Computed values

LAK on r2SCAN geometries predicts that an In atom (bonded to 4 O at 1.99 to 2.14 Å) in InGaZnO4 (amorphous, low density, 4.75 g/cm³) (melt-quench model no. 7, without defects) (remark: such values missed their lab check, which had only other elements; a learned potential made the glass) has a quadrupole coupling constant C_Q of ¹¹⁵In of -345 MHz.